Calculated properties

tristrontium tungstate (Sr3WO6) [R-3]
functional: r2SCAN
highest polar LO phonon frequency: 682 cm⁻¹

NaMoP2O7 [P2_1/c]
functional: r2SCAN+U and HSE06
highest polar LO phonon frequency: 1272 cm⁻¹

LiSr2SiO4F [P2_1/m]
functional: r2SCAN
highest polar LO phonon frequency: 1054 cm⁻¹

Fe2Pd(P2O7)2 [P2_1/c]
functional: r2SCAN+U and HSE06
highest polar LO phonon frequency: 1311 cm⁻¹

CuAlCr4S8 [F-43m]
functional: r2SCAN and HSE06
highest polar LO phonon frequency: 452 cm⁻¹

ordered Mg0.75Cd0.25O [Pmn2_1]
functional: r2SCAN
highest polar LO phonon frequency: 679 cm⁻¹

ZnGaPS [R3m]
functional: r2SCAN
highest polar LO phonon frequency: 403 cm⁻¹

Tb2TiO5 [Pnma]
functional: r2SCAN
highest polar LO phonon frequency: 883 cm⁻¹

In(TeO3)Br [P2_1/c]
functional: r2SCAN and r2SCAN+rVV10
highest polar LO phonon frequency: 796 cm⁻¹

C2H3KN8O2 [P-1]
functional: r2SCAN and r2SCAN+rVV10
highest polar LO phonon frequency: 3601 cm⁻¹

RhSiTe3 [R-3]
functional: r2SCAN and r2SCAN+rVV10
highest polar LO phonon frequency: 364 cm⁻¹

P-aurous bromide
functional: r2SCAN and r2SCAN+rVV10
highest polar LO phonon frequency: 239 cm⁻¹

Fe(CO3)(O2) [P1]
functional: r2SCAN+U+rVV10 and HSE06
highest polar LO phonon frequency: 1578 cm⁻¹

Cu2BeSiS4 [I-42m]
functional: r2SCAN
highest polar LO phonon frequency: 605 cm⁻¹

bixbyite aluminum(III) oxide [Ia-3]
functional: r2SCAN
highest polar LO phonon frequency: 886 cm⁻¹

La3CuSiSe7 [P63]
functional: r2SCAN and r2SCAN+rVV10
highest polar LO phonon frequency: 448 cm⁻¹